C8H10BaN2O7 (C2/c) by r2SCAN+rVV10 → nearest-neighbour O–H distance 0.98 Å, nearest-neighbour C–H distance 1.09 Å, nearest-neighbour C–O distance 1.24 Å, nearest-neighbour C–N distance 1.34 Å, nearest-neighbour Ba–O distance 2.76 Å
RhZr3C (Cmcm, #63) by r²SCAN → plasma energy 2.74 eV, v_F,rms 2.31 ×10⁵ m/s, bulk resistivity × electron mean free path 17.1 ×10⁻¹⁶ Ω m², lowest free-carrier plasma energy 2.06 eV, highest plasma frequency ω_p in any direction 3.51 eV, resistivity × MFP along the best axis 11.5 ×10⁻¹⁶ Ω m²
ZnCaBa (P4/nmm, #129) by r2SCAN+rVV10 → CIE 1976 lightness 85, CIELAB red-green coordinate a* -2, b* 13, C* value in CIELAB color space 13
GaCoNb4 (P4/mcc, #124) by r²SCAN → enthalpy of formation -0.20 eV per atom